DFT results

With r2SCAN+SOC, we obtain for a neutral Sb-on-In antisite in Ti5In2Sb (space group I4/mmm) (32-atom cell, from the pure elements) (remark: doubtful: it includes the strain energy of another functional's geometry) a formation energy of -0.17 eV.

Calculations on the niobium rhodium indium antimonide Nb<sub>2</sub>Rh<sub>2</sub>InSb (space group I-42d, no. 122) with revTPSS yield a theoretical widest DOS gap near the Fermi level E<sub>F</sub> of 0.354 eV and a theoretical energy gap between occupied and unoccupied states of 0.354 eV.

Calculations on the (100) surface of TaNb3Mo (space group P-1) (10.3 Å film) with optPBE-vdW (remark: doubtful: it includes the strain energy of another functional's geometry) yield a surface energy σ of 2.59 J m-2.

Calculations on a (11-20) film of K2CuCoH6 (about 11 Å thick (on the ordered crystal's own axes), with Cl for the outermost H) with HSE06 hybrid DFT yield a valence band maximum below the vacuum level of 6.23 eV.